Computed values

According to GGA-PBEsol, barium technetium hydride (Ba2TcH7) (Cm) has a volume of 13.7 Å³ per atom.
At the GGA-PBEsol level, In3GaSb2 (P-3m1) shows a volume of 25.2 Å³ per atom.
At the HSEsol level, Ba2Au2In intermetallic (Immm) shows a volume of 29.7 Å³ per atom.
At the DFT-LDA level, Cd6S3Se2Te (P3m1) shows a volume of 26.9 Å³ per atom.
At the GGA-PBEsol level, stannite-type SnHgCu2S4 shows a volume of 20.8 Å³ per atom.
According to DFT-LDA, calcium magnesium sulfide (Ca2MgS3) (Immm) has a volume of 20.1 Å³ per atom.
At the r²SCAN+D3(BJ)-ATM level, Na2SnF6 (P-31m) shows a volume of 13.3 Å³ per atom.
According to GGA-PBEsol, strontium vanadium fluoride (SrVF6) (R-3m) (-1% biaxial strain in the (11-20) plane) has a volume of 12.5 Å³ per atom.
At the vdW-DF-cx level, Nb4Ta2C3N3 (P3m1) shows a volume of 10.8 Å³ per atom.
According to MACE-MPA-0 (machine-learned potential), ordered Ba0.75Ca0.25AgSn (C2) has a volume of 29.4 Å³ per atom.
According to optPBE-vdW, Sr2GeI6 (R-3m) has a volume of 43.9 Å³ per atom.
At the BEEF-vdW level, Sn2TiTe6 (P-3m1) shows a volume of 32.8 Å³ per atom.
At the HSE level, gold copper gallium telluride (AuCuGa2Te4) (I-42m) shows a volume of 28.8 Å³ per atom.
At the r²SCAN level, aluminum rhodium fluoride (AlRhF6) (R-3) shows a volume of 11.1 Å³ per atom.
At the HSE level, YLiSTe (P3m1) shows a volume of 26.5 Å³ per atom.
At the HSE level, lead tin selenide (Pb7SnSe8) (Fm-3m) shows a volume of 29.1 Å³ per atom.